Computed values

Within vdW-DF-cx, ZnPd₂In [#225] is found to have a C44 of 58.68 GPa and a νH of 0.427.

Within DFT (PBEsol), In₄Ga₂P₃As₃ [#156] is found to have a C44 of 28.45 GPa, a νH of 0.285, a HV (empirical estimate) of 4.825 GPa, an aggregate compressional wave velocity VP of 4.573 km s⁻¹, a polycrystalline shear wave velocity of 2.507 km s⁻¹ and a Debye temperature from elastic constants of 284.8 K.

Within PET-OMat-S (machine-learned potential), Ni₄PdAl₃ [#123] is found to have a C44 of 108.7 GPa, a νH of 0.315, an aggregate compressional wave velocity VP of 6.023 km s⁻¹, a polycrystalline shear wave velocity of 3.131 km s⁻¹ and a Debye temperature from elastic constants of 452.5 K.

Within MACE-MPA-0 (machine-learned potential), Ir₂CoNiAl₄ [#123] is found to have a C44 of 120.2 GPa, a νH of 0.296, an aggregate compressional wave velocity VP of 5.937 km s⁻¹, a polycrystalline shear wave velocity of 3.198 km s⁻¹ and a Debye temperature from elastic constants of 454.3 K.

IrPtNi₃Al₅ [#99] was studied in SevenNet-l3i5 (machine-learned potential), where its C44 equals 50.90 GPa, its νH equals 0.401, its aggregate compressional wave velocity VP equals 4.924 km s⁻¹, its polycrystalline shear wave velocity equals 1.998 km s⁻¹ and its Debye temperature from elastic constants equals 286.6 K.

Within GFN1-xTB (tight binding), ST12 carbon is found to have a C44 of 509.7 GPa, a νH of 0.117, a HV (empirical estimate) of 77.15 GPa, an aggregate compressional wave velocity VP of 17.90 km s⁻¹, a polycrystalline shear wave velocity of 11.79 km s⁻¹ and a Debye temperature from elastic constants of 2187 K. In experiments on C (diamond, 3-layer polytype, Fd-3m), the Debye temperature is 1860 K (calorimetric, fitted where Cm = half of 3R). In experiments on C (diamond, Fd-3m), the Poisson's ratio is 0.07 (indenter), the Knoop hardness is 96 GPa (single crystal, maximum over indenter orientations and crystal faces), the longitudinal speed of sound is 18 km/s (293 K) and the transverse speed of sound is 12.8 km/s.

BeMg3S2Se2 [R3m] was studied in PET-MAD-S 1.6+D3(BJ) (machine-learned potential), where its C44 equals 16.73 GPa, its νH equals 0.332, its aggregate compressional wave velocity VP equals 5.521 km s⁻¹, its polycrystalline shear wave velocity equals 2.768 km s⁻¹ and its Debye temperature from elastic constants equals 330.6 K.

Within MACE-MPA-0 (machine-learned potential), CrRuIr₂ [#123] is found to have a C44 of 248.4 GPa, a νH of 0.221, an aggregate compressional wave velocity VP of 6.159 km s⁻¹, a polycrystalline shear wave velocity of 3.687 km s⁻¹ and a Debye temperature from elastic constants of 505.3 K.